DFT results

Formula	Case	Theory	Remark	Transition level (1+/1-) below Ec [eV]
Cl on O's site in amorphous InGaZnO4	at an O site originally bonded to Ga at 1.83 Å, In at 2.11 Å, In at 2.18 Å, In at 2.27 Å	r2SCAN	a learned potential made the glass; not checked against measurements; one site in one model; the ion has left its site, so it's more like an interstitial near a neutral vacancy; includes a lasting rearrangement of the glass; a lower form of another sort isn't counted	0.05